Compound & Space group & System & Theory & ε$_{⊥}$ (normal to the (0001) plane) [%] \\
\hline
EuGeN$_{2}$ & P3m1, trigonal & ε$_{biax}$ = +2% in the (0001) plane & PBEsol & -2.162 \\
HfZr & P-6m2 & +1% biaxial strain in the (0001) plane & PBEsol & -0.771 \\
wurtzite copper(I) chloride & P6$_{3}$mc, hexagonal & ε$_{biax}$ = +2% in the (0001) plane & PBE & -1.919 \\
CdHgSTe & P3m1 & -2% biaxial strain in the (0001) plane & PBEsol & 1.656 \\